{"formula": "amorphous SiO2 with 4.1×10¹⁴ OH/cm²", "case": "reaction O-H* + Hf(NEtMe)4 → O-Hf(NEtMe)3* + HNEtMe (with further changes of bonds; Hf(NEtMe)4 = tetrakis(ethylmethylamido)hafnium), 1.45 nm² surface unit cell, gas-phase pressure of 10 Pa", "xc": "transition-state theory on ωB97M-V//r2SCAN+rVV10", "remark": "not checked against measurements; an upper limit; one patch of a glass that a learned potential made; other bonds change too; the slab has a lower form", "Arrhenius activation energy for product desorption into the gas phase at 250 °C [eV]": 1.34, "log10(k_des/s⁻¹) of the gaseous product at 250 °C": 5.1}